First-principles data

Crystal; System; Theory; Remark; Result
surface-hydroxylated m-HfO2(-111) (2.3 OH_t and 2.3 OH_br per nm²); "surface O atom (bonded to 2 Hf, and to C of the adsorbate; 0.9 Å below the adsorbate-free surface's top heavy atom) beside intact adsorbed butanal, adsorbate coverage of 0.76 per nm²"; r2SCAN ΔSCF on r2SCAN+rVV10 geometries; "its lab check passed, but had no case like this; a bond of the surface opens"; "O 1s core-level binding energy (CLBE, from the surface's pre-adsorption vacuum level, aligned to one measured peak) 536.33 eV; O 1s CLS relative to the substrate component 1.12 eV; initial-state term of ΔE_B(O 1s) relative to the substrate line 0.70 eV; screening component of the substrate-referenced oxygen 1s binding-energy shift 0.42 eV"
gas-phase reaction LaH3 + NH3 → LaH2(NH2) + H2; -; ωB97M-V//PBE0-D3(BJ); "not checked against measurements; the reactants first form a complex; the barrier from the reactants' complex may be much higher"; "one-step activation enthalpy at 298 K relative to the separated reactants -59.3 kJ mol⁻¹; one-step free-energy barrier at T = 298 K and p = 1 bar, measured from the isolated reactants -19 kJ mol⁻¹; one-step free-energy barrier at T = 500 K and p = 1 bar, measured from the isolated reactants 9 kJ mol⁻¹; one-step free-energy barrier at T = 700 K and p = 1 bar, measured from the isolated reactants 35 kJ mol⁻¹"
gas-phase reaction SeHF → SeH + F; -; a collision-limit estimate on PBE0-D3(BJ); not checked against measurements; "log10 of the upper-bound first-order rate constant (s⁻¹) in the high-pressure limit at 200 °C -19.0; log10 of the upper-bound first-order rate constant (s⁻¹) in the high-pressure limit at 300 °C -12.9; log10 of the upper-bound first-order rate constant (s⁻¹) in the high-pressure limit at 400 °C -8.6"
mono-Cl-terminated Ge(100)-(2×1) (one Cl bonded to each dimer atom); "etch step (*Ge)GeCl3 + Cl2(g) → *GeCl + GeCl4(g) (Cl2 breaking the last Ge-Ge back bond; once the site has reacted with 2 Cl2), surface unit cell of 1.28 nm²"; HSE06-D3(BJ)//r2SCAN+rVV10; "not checked against measurements; includes the strain of a crowded layer"; energy of reaction between the separated reactants and the separated products -2.92 eV
Al(CH3)3F(ads) → Al(CH3)3(ads) + F(ads) on the Mo(111) surface; -; RPBE//rev-vdW-DF2; the saddle is mainly another motion than the bond's breaking; activation barrier relative to the adsorbed reactant 0.31 eV
a-Ta2O5 slab with 4.7 surface OH per nm²; "reaction [C5H7O2]* + Hf(NMe2)4 → NMe2* + [C5H7O2]Hf(NMe2)3* (Hf(NMe2)4 = tetrakis(dimethylamido)hafnium) at a full inhibitor layer of acetylacetone (enol) (bound by Hacac + OH* → C5H7O2* + H2O; 3.1 per nm²), less one molecule per cell,, 1.27 nm² surface unit cell"; rev-vdW-DF2//r2SCAN+rVV10; "not checked against measurements; one patch of a glass that a learned potential made; other bonds change too; the slab has a lower form"; final-state energy with products adsorbed, relative to reactants at infinite separation -1.71 eV
the 180° domain wall on (10-10) in wurtzite Al0.917In0.083N; the zigzag inversion boundary IDB*, one random arrangement of 216 sites; LDA on r2SCAN+rVV10 geometries; not checked against measurements; "domain-wall energy 254 mJ/m²; mean energy barrier for one-step propagation of a planar domain wall 564 mJ/m²"
bare Cu(111) slab; C atom (bonded to 2 O and C) of intact adsorbed tBuCOOH, adsorbate coverage of 1.14 per nm²; RPBE ΔSCF on r2SCAN+rVV10 geometries; not checked against measurements; core-level C 1s binding-energy shift (relative to C bonded to 2 O and C in gaseous tBuCOOH, after adding the adsorbate-free surface's work function) -2.34 eV
amorphous InGaZnO4 of low density (5.24 g/cm³); "Ga atom (neighbours O at 1.75, 1.80 and 1.80 Å; nearest metal Zn at 2.78 Å; 2.29 Å from the defect) at an O vacancy (charge +2; the missing O was bonded to 2 Ga and 1 Zn; nearest metals Ga at 2.3 Å, Ga at 2.8 Å, Zn at 3.4 Å and In at 4.0 Å)"; HSE06 on r2SCAN geometries; "such values missed their lab check; a learned potential made the glass"; "⁷¹Ga quadrupolar coupling constant C_Q 62.4 MHz; EFG asymmetry parameter η 0.20"
diamond cubic elemental silicon; Rh in an interstitial position, spin magnetic moments of 2 and 1 μB in charge states +1 and 0, respectively; r²SCAN; this method missed its lab check; "(+1/0) level relative to the valence band maximum 0.01 eV; (+1/0) level's depth below the conduction band minimum 0.76 eV"
amorphous Si3N4 with 4.3×10¹⁴ cm⁻² NH2 and 4.3×10¹⁴ cm⁻² NH; reaction NH2* + EtSH → SEt* + NH3 (EtSH = ethanethiol), surface cell area 1.16 nm², p = 10 Pa; transition-state theory on ωB97M-V//r2SCAN+rVV10; "not checked against measurements; its edge-sharing tetrahedra may be unusually reactive; one patch of a glass that a learned potential made; the slab has a lower form"; "k_B T² d ln k_des/dT for the gaseous product at 250 °C 0.41 eV; lg(k_des/s⁻¹) for gaseous product desorption, T = 250 °C 10.9"
the gas-phase dissociation InMe3(NMe3)⁻ (in loosely held pieces) → InMe3⁻ + NMe3; -; ωB97M-V//ωB97X-D3(BJ); "not checked against measurements; the ion is at best metastable; a dipole-bound anion wouldn't show in this basis"; 0 K dissociation energy 0.16 eV